Simulation summary

| Formula | Space group | Method | Remark | Highest zone-center phonon [cm-1] |
|---|---|---|---|---|
| At3Bi | R-3 | HSE06+D3(BJ) | without LO-TO splitting | 126 |
| NbZrGe2O8 | P-42m | MACE-MPA-0 (machine-learned potential) | without LO-TO splitting | 780 |
| MgS3Te3Zn5 | P3m1 | MACE-MPA-0 (machine-learned potential) | without LO-TO splitting | 340 |
| CoMoTaTi | F-43m | HSE06 hybrid DFT | without LO-TO splitting | 268 |